Calculated properties

KMoAsO6 (space group Ima2), no spin by r²SCAN => energy of formation -1.85 eV per atom
ThRuSi2 (space group Cmcm, no. 63) by PBEsol, harmonic => lowest optical phonon at Γ (negative if imaginary) by PBEsol -10 cm⁻¹, highest phonon at Γ without the LO shift by PBEsol 386 cm⁻¹, lowest phonon among the waves that double the cell (negative if imaginary) by PBEsol -48 cm⁻¹, most imaginary phonon (negative, or 0 if there is none) by PBEsol -48 cm⁻¹, top of the phonon spectrum by PBEsol 399 cm⁻¹
CuInGeSe4 (space group I-4, no. 82) by r²SCAN => density-of-states mass of the electrons 0.14 mₑ, electron mass in the lightest direction 0.14 mₑ, electron mass in the heaviest direction 0.16 mₑ, electrons' distance to the next band at their edge 1.26 eV, density-of-states mass of the holes 1.27 mₑ, hole mass in the lightest direction 0.88 mₑ
CaLa2O4 (space group Fd-3m, no. 227) by r²SCAN => energy of formation -3.39 eV per atom
ZrTiTlC (space group P-3m1, no. 164) by isotropic Eliashberg theory in PBEsol => superconducting temperature by isotropic Eliashberg theory 0.0 K
ThAl2C2 (space group P-3m1, no. 164) by vdW-DF-cx => energy of formation -0.35 eV per atom
Ca3Lu2Ni2 (space group Cmmm, no. 65) by r²SCAN => volume 28.2 Å³ per atom
LaIr2Si2 (space group I4/mmm, no. 139) by r²SCAN => energy of formation -1.12 eV per atom
KScH2O (space group P4/mmm) by r²SCAN => net moment 0.00 μB per atom
NaAuF4 (space group P4/mbm, no. 127), element: Na by a learned potential, harmonic, on a structure that the potential relaxed and DFT didn't => lowest optical phonon at Γ (negative if imaginary) by a learned potential 48 cm⁻¹, highest phonon at Γ without the LO shift by a learned potential 615 cm⁻¹, lowest phonon among the waves that double the cell (negative if imaginary) by a learned potential 27 cm⁻¹, most imaginary phonon (negative, or 0 if there is none) by a learned potential 0 cm⁻¹, top of the phonon spectrum by a learned potential 656 cm⁻¹, mean phonon frequency by a learned potential 263 cm⁻¹
ScFeAl5 (space group P4/mmm, no. 123) by r²SCAN => spin polarisation of the current, negative for the minority spin 0.0 %, lowest plasma frequency of any direction 2.46 eV, highest plasma frequency of any direction 2.78 eV, resistivity times mean free path 29.2 10⁻¹⁶ Ω m², resistivity times mean free path, along the best axis 24.3 10⁻¹⁶ Ω m², resistivity times mean free path, along the worst axis 32.4 10⁻¹⁶ Ω m²
YAu2Si2 (space group I4/mmm, no. 139) by PBEsol, harmonic => lowest optical phonon at Γ (negative if imaginary) by PBEsol 55 cm⁻¹, highest phonon at Γ without the LO shift by PBEsol 487 cm⁻¹, lowest phonon among the waves that double the cell (negative if imaginary) by PBEsol 46 cm⁻¹, most imaginary phonon (negative, or 0 if there is none) by PBEsol 0 cm⁻¹, top of the phonon spectrum by PBEsol 487 cm⁻¹, mean phonon frequency by PBEsol 172 cm⁻¹